{"compound": "NbNi2", "space_group": "P6/mmm", "method": "BEEF-vdW", "remark": "doubtful", "lowest optical phonon at the zone centre (negative if imaginary) [cm⁻¹]": -30.34}